First-principles data

TiCo5 [Cmmm, no. 65] was studied in PBEsol+SOC, where its computed electronic band gap equals 0.00 eV.
Within AM05, AcOH [R-3m, no. 166] is found to have a computed electronic band gap of 3.21 eV.
Within r2SCAN0, CuInSe2 [P3m1, no. 156] is found to have a computed electronic band gap of 0.40 eV. Experiment gives CuInSe2 (chalcopyrite, I-42d) a band gap of 1.04 eV (300 K).
InGaAlP3 [P63mc, no. 186] was studied in RS-DDH, where its computed electronic band gap equals 1.79 eV.
Ba2MgCa [Imm2, no. 44] was studied in SOGGA, where its computed electronic band gap equals 0.00 eV.
HfZrPb [P4/nmm, no. 129] (at the lattice parameters of HfZrSn) was studied in DFT-r2SCAN, where its computed electronic band gap equals 0.00 eV.
AlB2N3 [Cm, no. 8] (biaxially strained by +1% in the (001) plane) was studied in DFT-HSE06, where its computed electronic band gap equals 4.02 eV.
Ga2AlP3 [P3m1] (-1% biaxial strain in the (0001) plane) was studied in DFT-HSE06, where its computed electronic band gap equals 2.18 eV.
GaAl2P3 [I-4m2, no. 119] (biaxially strained by -1% in the (001) plane) was studied in MS-B86bl, where its computed electronic band gap equals 1.83 eV.
Hf2SiB6 [P6/mmm] was studied in DFT-HSE06, where its computed electronic band gap equals 0.00 eV.
ScTl2InCl6 [R3, no. 146] was studied in DD-PBE0, where its computed electronic band gap equals 4.45 eV.
Within DFT-HSE06, SrMgPdGe2 [F222, no. 22] is found to have a computed electronic band gap of 0.00 eV.
ZrNbWPd [Immm] was studied in r2SCAN+D3(BJ)-ATM, where its computed electronic band gap equals 0.00 eV.
Within MGGAC, LaAu3B [Pm-3m, no. 221] is found to have a computed electronic band gap of 0.00 eV.
Be2Zn3S4Se [I-4m2, no. 119] was studied in PBE0, where its computed electronic band gap equals 4.57 eV.
Within DFT-HSE06, SrNi2In2 [I4/mmm] is found to have a computed electronic band gap of 0.00 eV.